First-principles data

monoclinic H₂MnPO₅ in No. 15 was studied in HSE06 (remark: not the ground state), where its unit-cell parameter a equals 6.833 Å, its b lattice parameter equals 7.594 Å and its c equals 7.443 Å.
triclinic SnHgS₂(010) surface in No. 2 (10.4-Å-thick slab) was studied in GGA-PBEsol, where its E_vac − EF equals 5.0 eV.
A neutral Rh-on-Ag antisite in Ba8RhPtAg2 in P2/m (24-atom cell) was studied in r²SCAN, where its average nearest-neighbor outward relaxation at the defect site equals -0.225 Å and its largest displacement magnitude among host-lattice atoms equals 0.265 Å.
Li_Pd in hexagonal PdAu₃ in No. 194 (substituted fraction x = 1/6) was studied in HSE06, where its electronic DOS in a window of about ±0.4 eV centered on the Fermi energy equals 0.249 states/eV per atom.